CrAl in Fd-3m, Mn<sub>Cr</sub>, 1 in 16 by LAK (remark: doubtful: the moment doesn't fit the electron count, so bands are partly filled on this k-mesh) => total spin moment m<sub>s</sub> of the cell 0.805 μB, largest atomic spin magnetic moment 3.507 μB
15R-SiC, Cd<sub>Si</sub> (site 5 of 5), 1 in 35 by PBEsol => total spin moment m<sub>s</sub> of the cell 1.986 μB, largest atomic spin magnetic moment 0.184 μB